DFT results

Calculations on 51In₂O₃–32Ga₂O₃–17Al₂O₃ glass (mol%) with r2SCAN+rVV10 (remark: a learned potential made the glass; this method failed its lab check; its conductivities tend to be low) yield an Allen–Feldman thermal conductivity κAF at T = 600 K of 0.885 W m⁻¹ K⁻¹.
With r2SCAN+rVV10, we obtain for Ge₄₈Te₃₇S₁₅ glass (remark: a learned potential made the glass) an optical relative permittivity ε_opt of 18.7 and a static dielectric constant of 38.4.
With r2SCAN+rVV10, we obtain for 76ZnO–19.8HfO₂–4.2In₂O₃ glass (mol%) (remark: a learned potential made the glass) a harmonic lattice specific heat CV at 500 K of 0.460 J/(g K) and a harmonic lattice specific heat CV at 600 K of 0.473 J/(g K).
Calculations on 48.3Al₂O₃–27.6SiO₂–13.8Y₂O₃–10.3B₂O₃ glass (mol%) with r2SCAN (remark: a learned potential made the glass) yield a static dielectric constant of 9.244.
Calculations on Sb₄₂As₁₁Se₄₇ glass with r2SCAN+rVV10 (remark: a learned potential made the glass; this method failed its lab check; its conductivities tend to be low) yield an Allen-Feldman thermal conductivity at 300 K of 0.173 W m⁻¹ K⁻¹ and a thermal diffusivity (300 K) of 0.130 mm²/s.
Calculations on amorphous Bi35Al19Te46 oxide with r2SCAN+rVV10 (remark: a learned potential made the glass; this method failed its lab check; its conductivities tend to be low) yield an Allen-Feldman thermal conductivity at 300 K of 0.470 W m⁻¹ K⁻¹ and a thermal diffusivity (300 K) of 0.232 mm²/s.
With r2SCAN+rVV10, we obtain for amorphous Ti85Bi8Si7 oxide (remark: a learned potential made the glass) an average Z*(Bi) of 4.81 e, an average Z*(O) of -2.60 e, an average Z*(Si) of 4.02 e and an average Z*(Ti) of 5.19 e.
Calculations on Li at an interstitial site (Liᵢ) in Hf₃₃.₃₃O₆₆.₆₇ glass (mean over sites, Fermi level at the valence band's top, against bcc Li) with r2SCAN (remark: the same calculation in HSE06 failed its lab check; a learned potential made the glass) yield a ΔHf of the defect, charge state +1 of -4.13 eV and a ΔHf of the defect, charge state 0 of -0.09 eV.